| Compound | Space group | Method | Result |
|---|---|---|---|
| monoclinic K2Dy4Cu4Se9 | C2/m | DFT-r2SCAN | electron effective mass along [010] 0.27 m_0; effective mass of electrons along the crystallographic a axis 1.0 m_0 |
| orthorhombic RbNaPtS2 | Cmc2_1 | DFT-r2SCAN | effective mass of electrons along the crystallographic a axis 0.32 m_0; me* along c 1.4 m_0; electron effective mass along [010] 11 m_0 |
| Na2Li2MnO4 | C2/m | r²SCAN+U | electron effective mass along [010] 1.1 m_0; effective electron mass at 14° to the c direction 9.4 m_0; effective electron mass at 14° to the a* axis 25 m_0 |
| monoclinic NH4LuP2O7 | P2_1/c | DFT-r2SCAN | effective mass of electrons at an angle of 15° to [10−1] 0.52 m_0; electron effective mass along [010] 0.54 m_0; effective mass of electrons at an angle of 8° to [101] 0.58 m_0 |